- MgCd2ZnSe4 (R3m): DFT (PBEsol) second-order elastic constant C13 36.57 GPa, second-order elastic constant C33 88.70 GPa, second-order elastic constant C44 14.56 GPa, ν (Hill average) 0.354, longitudinal sound velocity vl (polycrystalline) 3.887 km/s, vt (polycrystal) 1.849 km/s
- Ca4SeSF4 (C2/m): DFT-LDA mean atomic volume 17.0 Å^3/atom
- double perovskite LiLa2NbO6, biaxial ε∥ = -0.5%, (001) plane: HSE06 hybrid DFT calculated energy gap 5.12 eV
- TiTa2Mo5 (I4/mmm): PET-OMat-S (machine-learned potential) isotropic shear modulus μ (Hill approximation) 57.34 GPa, Young's modulus E in the Hill approximation 158.0 GPa, second-order elastic constant C11 333.4 GPa, second-order elastic constant C12 155.5 GPa, second-order elastic constant C13 154.7 GPa, second-order elastic constant C33 335.7 GPa